Calculated properties

PBEsol run on Al6CuPdBa2 in R-3m finished: elastic constant C33 = 113.2 GPa, elastic constant C44 = 34.73 GPa, Poisson's ratio (Hill average) = 0.245, longitudinal speed of sound in a polycrystal = 5.077 km/s, transverse speed of sound in a polycrystal = 2.949 km/s, elastic Debye temperature = 346.6 K